Computed values

The reaction Mo* + 2 Hhfac(g) → Mo(hfac)2(g) + H2(g) at the added Mo atom (originally bonded to 4 Mo) on Mo(110) with an adatom (1.75 nm² cell) was studied in r2SCAN+rVV10 (remark: not checked against measurements; another spin state is close in energy), where its overall reaction energy per removed atom equals 0.11 eV.
The etch reaction MgCl2(s) + Hacac(g) → MgCl(acac)(g) + HCl(g) of MgCl$_{2}$ (bulk) (R-3m) was studied in RPBE//r2SCAN+rVV10 (remark: only r2SCAN+rVV10 has a lab check's verdict), where its overall reaction energy per removed atom equals 1.00 eV.
Within rev-vdW-DF2//r2SCAN+rVV10, the reaction Hf* + 4 F* + 2 Zn(C2H5)2(g) → Hf vacancy + HfF2(C2H5)2(g) + 2 ZnF(C2H5)(g) at a top Hf atom (originally bonded to 6 F) on non-crystalline HfF$_{4}$ (1.39 nm² cell) (remark: r2SCAN+rVV10 missed its lab check on which materials etch; one site of one small amorphous model) is found to have an overall reaction energy per removed atom of 4.41 eV.
The reaction Al* + 3 F* + 2 Hdmae(g) → Al vacancy + AlF(dmae)2(g) + 2 HF(g) (dmae = 2-dimethylaminoethoxide) at a top Al atom (originally bonded to 3 O and 3 F) on fluorinated α-Al2O3(0001), with 15.3 F per nm² (1.37 nm² cell) was studied in HSE06-D3(BJ)//r2SCAN+rVV10 (remark: r2SCAN+rVV10 missed its lab check on which materials etch), where its overall reaction energy per removed atom equals 3.61 eV.
The reaction Ni* + 2 Cl* + C2H6(g) → Ni vacancy + NiCl(C2H5)(g) + HCl(g) at a top Ni atom (originally bonded to 5 Cl) on (10$\bar{1}$4) NiCl$_{2}$ (1.44 nm² cell) was studied in HSE06-D3(BJ)//r2SCAN+rVV10 (remark: r2SCAN+rVV10 missed its lab check on which materials etch; another spin state is close in energy), where its overall reaction energy per removed atom equals 5.20 eV.
Within r2SCAN+rVV10, the etch reaction LaCl3(s) + 2 Hacac(g) → LaCl(acac)2(g) + 2 HCl(g) of LaCl$_{3}$ (bulk) (P63/m) is found to have an overall reaction energy per removed atom of 2.66 eV.
Within ωB97M-V//r2SCAN+rVV10, the reaction Al* + 3 F* + 2 NH3(g) → Al vacancy + AlF(NH2)2(g) + 2 HF(g) at a top Al atom (originally bonded to 5 F) on α-AlF$_{3}$(01$\bar{1}$2), five-coordinated site (1.92 nm² cell) (remark: r2SCAN+rVV10 missed its lab check on which materials etch) is found to have an overall reaction energy per removed atom of 7.27 eV.
Within HSE06-D3(BJ)//r2SCAN+rVV10, the reaction Al* + 3 F* + 3 SiCl4(g) → Al vacancy + AlCl3(g) + 3 SiFCl3(g) at a top Al atom (originally bonded to 4 F and 2 O) on amorphous AlOF (in a rebuilt form of the surface, 1.39 nm² cell) (remark: r2SCAN+rVV10 missed its lab check on which materials etch; one site of one small amorphous model) is found to have an overall reaction energy per removed atom of 4.44 eV.
The reaction Ca* + 2 F* + Hacac(g) → Ca vacancy + CaF(acac)(g) + HF(g) at a top Ca atom (originally bonded to 7 F) on CaF2(111) (1.52 nm² cell) was studied in HSE06-D3(BJ)//r2SCAN+rVV10 (remark: r2SCAN+rVV10 missed its lab check on which materials etch), where its overall reaction energy per removed atom equals 5.78 eV.
Within ωB97M-V//r2SCAN+rVV10, the etch reaction ScF3(s) + 3 HCOOH(g) → Sc(HCOO)3(g) + 3 HF(g) of ScF$_{3}$ (bulk) (Pm-3m) (remark: only r2SCAN+rVV10 has a lab check's verdict) is found to have an overall reaction energy per removed atom of 3.37 eV.
Within HSE06-D3(BJ)//r2SCAN+rVV10, the etch reaction HfF4(s) + 4 CH4(g) → Hf(CH3)4(g) + 4 HF(g) of bulk HfF4 (C2/c) (remark: only r2SCAN+rVV10 has a lab check's verdict) is found to have an overall reaction energy per removed atom of 11.73 eV.
Within RPBE//r2SCAN+rVV10, the reaction Ir* + 2 HCOOH(g) → Ir(HCOO)2(g) + H2(g) at the added Ir atom (originally bonded to 3 Ir) on Ir(111) with an adatom (1.59 nm² cell) (remark: not checked against measurements; its electronic state is in doubt) is found to have an overall reaction energy per removed atom of 1.95 eV.
Within r2SCAN+rVV10, the reaction Zn* + 2 HCl(g) + 2 PMe3(g) → Zn vacancy holding 2 H + ZnCl2(PMe3)2(g) at a top Zn atom (originally bonded to 3 O) on bare (10$\bar{1}$0) face of hexagonal wurtzite ZnO (1.34 nm² cell) (remark: not checked against measurements) is found to have an overall reaction energy per removed atom of -3.38 eV.
The reaction Sn* + 4 F* + 2 CH4(g) → Sn vacancy + SnF2(CH3)2(g) + 2 HF(g) at a top Sn atom (originally bonded to 5 O and 1 F) on fluorinated rutile SnO2(110), with 9.3 F per nm² (1.29 nm² cell) was studied in ωB97M-V//r2SCAN+rVV10 (remark: r2SCAN+rVV10 missed its lab check on which materials etch; sensitive to the slab's thickness), where its overall reaction energy per removed atom equals 6.86 eV.
The etch reaction LaF3(s) + N2H4(g) → LaF3(N2H4)(g) of bulk LaF3 (P-3c1) was studied in r2SCAN+rVV10, where its overall reaction energy per removed atom equals 3.48 eV.
The etch reaction InF3(s) + 2 C2H6(g) → InF(C2H5)2(g) + 2 HF(g) of InF$_{3}$ (bulk) (R-3c) was studied in ωB97M-V//r2SCAN+rVV10 (remark: only r2SCAN+rVV10 has a lab check's verdict), where its overall reaction energy per removed atom equals 4.85 eV.